Calculations on a surface Cu atom (bonded to 9 Cu, and to 2 F of the adsorbate; 0.1 Å above the adsorbate-free surface's top heavy atom) beside reacted BrF3 (split into Br (on Cu) and 3 × F (on Cu)) on bare Cu(111) (coverage 1.14 per nm²) with r²SCAN+rVV10 (remark: other products may be lower) yield a shortest Cu–Cu bond length of 2.48 Å, a longest Cu–Cu bond length of 2.61 Å, a minimum Cu–F bond distance to the adsorbed species of 2.11 Å and a Cu-F bond length to adsorbate (max) of 2.16 Å.